{"formula": "Ni2CuCoFe4", "sg": "P4/mmm, tetragonal", "case": "1/1 superlattice", "xc": "MACE-MPA-0 (machine-learned potential)", "bulk modulus B0 [GPa]": 164}
{"formula": "Hg2PbZnS2Te2", "sg": "P3m1, trigonal", "case": "1/1 superlattice", "xc": "PBE+D3", "remark": "doubtful: it includes the strain energy of another functional's geometry", "formation energy [eV per atom]": -0.30}
{"formula": "VSSe", "case": "2D slab, 180°-twisted bilayer, Se-on-Se stacking", "xc": "PBE+D3(BJ)", "remark": "doubtful", "bilayer binding energy [J/m²]": 0.623}
{"formula": "Sn2Pt3TeS", "sg": "R3m, rhombohedral", "xc": "DFT (PBE)", "theoretical E_gap [eV]": 0.00}